Calculated properties

Q: What does PET-OMat-S (machine-learned potential) give for VTiHf2O8 [#25] (uniaxial strain ε = +0.8% along [010])?
A: The volume is 13.0 Å³/atom.